r²SCAN predicts that MgHgZnS3 (Imm2) has a volume per atom of 22.6 Å³/atom. r²SCAN gives Ti3Ta2NbW3Al3 (Imm2, no. 44) a volume per atom of 16.4 Å³/atom.